{"formula": "HCN adsorbed on the Ir(111) surface precovered with 5.8 × 10^14 CH/cm²", "case": "A = 1.03 nm²", "xc": "rev-vdW-DF2", "minimum bond length from adsorbed-species carbon to surface iridium [Å]": 2.07, "minimum bond length from adsorbed-species nitrogen to surface iridium [Å]": 2.05, "intramolecular C–H bond length of the adsorbed species [Å]": 1.10, "intramolecular C–N bond length of the adsorbed species [Å]": 1.26}